Calculated properties

Within DFT (PBEsol), a neutral Au-on-Nb antisite (next to 14 Nb) in Nb5Au2 (I4/mmm) (35-atom cell, Au-rich) is found to have a ΔE$_{f}$ of 0.05 eV.
A neutral Pd vacancy (site 3 of 3) in Fe4PtPd3 (Pmma) (32-atom cell) was studied in r2SCAN meta-GGA, where its electronic density of states near the Fermi level (within about 0.4 eV) equals 0.670 states/eV per atom, its DOS spin polarization near E$_{F}$ equals -62.23 %, its total spin magnetic moment of the cell equals 54.8 Bohr magnetons and its maximum spin magnetic moment on a single atom equals 3.208 Bohr magnetons.
Within HLE17, a K2RbH2F(100) slab (I4/mmm) (7.9 Å film) is found to have a calculated bandgap of 3.40 eV.
orthorhombic SrInSn$_{4}$ (Immm) was studied in HSE06 hybrid DFT, where its electronic density of states near the Fermi level (within about 0.2 eV) equals 0.347 states/eV per atom.
Within HSE06 hybrid DFT, a neutral Mo vacancy (site 2 of 7) in W3Mo13 (Amm2) (32-atom cell) (remark: doubtful) is found to have an electronic density of states near the Fermi level (within about 0.4 eV) of 0.438 states/eV per atom.
Within HSE06 hybrid DFT, a monoclinic Bi$_{3}$Te$_{2}$Se$_{2}$(110) slab (C2/m) (12.5 Å thick film) is found to have a calculated bandgap of 0.00 eV.
The neutral In vacancy in tetragonal AgInGeSe$_{4}$ (I$\bar{4}$) (35-atom supercell) was studied in r²SCAN+D3(BJ)-ATM, where its calculated largest E$_{g}$ near the Fermi energy equals 0.667 eV and its calculated HOMO-LUMO energy gap ΔE$_{HL}$ equals 0.400 eV. Experimentally, undoped AgInGeSe4 (tetragonal) has a band gap of 1.58 eV.
N substituting for O in Cs3AuO (P63/mmc) (1 in 6) was studied in PBEsol+SOC, where its total spin magnetic moment of the cell equals 0.997 Bohr magnetons, its maximum spin magnetic moment on a single atom equals 0.635 Bohr magnetons and its maximum magnitude of the site-projected orbital moment equals 0.000 Bohr magnetons.
Cu substituting for Cd in CdHgZn2S4 (Pm) (1 in 4) was studied in DD-RSH-CAM (remark: doubtful), where its calculated largest E$_{g}$ near the Fermi energy equals 2.396 eV.
Within EV93, monoclinic NiVO$_{4}$ (C2/c) is found to have a maximum spin magnetic moment on a single atom of 0.785 Bohr magnetons.
a cubic YScIrNi(110) slab (F$\bar{4}$3m) (6.9 Å thick film) was studied in r2SCAN meta-GGA, where its γ$_{surf}$ equals 1.46 J m⁻².
tetragonal CeCoGeH (P4/nmm) was studied in HISS, where its electronic density of states near the Fermi level (within about 0.2 eV) equals 0.480 states/eV per atom.
A Sb substitutional on Te in monoclinic Cu$_{2}$ZnSiS$_{2}$Te$_{2}$ (C2) (substitution level 1/8) was studied in r2SCAN meta-GGA, where its a-axis lattice constant equals 12.45 angstrom, its unit cell dimension b equals 5.580 angstrom, its cell parameter along the c axis equals 5.576 angstrom, its average distance from the dopant site to its 4 nearest neighbors equals 2.554 angstrom and its relative change in volume per atom equals -0.084 %.
The neutral Sn vacancy (site 2 of 3) in tetragonal Ca$_{2}$RhIr$_{3}$Sn$_{4}$ (P$\bar{4}$m2) (30 atoms per supercell, pure elements as reference) was studied in r²SCAN+SOC (remark: doubtful: it includes the strain energy of another functional's geometry), where its ΔE$_{f}$ equals 2.51 eV.
A Sc substitutional on Ca (8-fold site) in orthorhombic Ca$_{3}$C$_{3}$Cl$_{2}$ (Cmcm) (substitution level 1/12) was studied in r²SCAN+D3(BJ)-ATM, where its total spin magnetic moment of the cell equals 1 Bohr magnetons and its maximum spin magnetic moment on a single atom equals 0.311 Bohr magnetons.
tetragonal Hf$_{3}$Te$_{2}$ (I4/mmm) was studied in r²SCAN+D3(BJ), where its electronic density of states near the Fermi level (within about 0.4 eV) equals 0.514 states/eV per atom.